{"formula": "AlAsO4 (aluminum orthoarsenate)", "sg": "I4_1md, No. 109", "xc": "hybrid DFT (HSE06)", "remark": "doubtful: it includes the strain energy of another functional's geometry", "energy relative to the I-4 structure [meV/atom]": 52.74}